Calculated properties

Within DFT (PBE), rhombohedral ScF3 [R-3c] is found to have a mean interatomic distance between scandium and its 6 nearest neighbouring atoms of 2.029 Å. monoclinic YSc5N6 [P2/m] was studied in DFT (r2SCAN), where its mean interatomic distance between scandium and its 6 nearest neighbouring atoms equals 2.279 Å. monoclinic Sc2GaAlN4 [Cm] was studied in DFT (PBE), where its mean interatomic distance between scandium and its 6 nearest neighbouring atoms equals 2.212 Å and its mean interatomic distance between gallium and its 6 nearest neighbouring atoms equals 2.190 Å. Within DFT (r2SCAN), wolframite-type ScTaO4 is found to have a mean interatomic distance between scandium and its 6 nearest neighbouring atoms of 2.123 Å.